DFT results

Compound & Symmetry & Case & Theory & Remark & Bond-stretching force constant k between Ga and its nearest Si neighbor [eV/Å²] & k_stretch(Ga–Si) for the 2nd closest Si atom to Ga [eV/Å²] & Radial force constant per pair for the 3rd to 4th shortest Ga–Si distances [eV/Å²] \\
\hline
4H-silicon carbide & P6₃mc & substitutional Ga impurity at the C site, 4H structure, h site of the C sublattice, charge-neutral, 1 unpaired spin & DFT (PBEsol) & rough, as its electronic state depends on the k-points; sensitive to a small gap between the defect's levels & 15.3 & 13.2 & 12.5 \\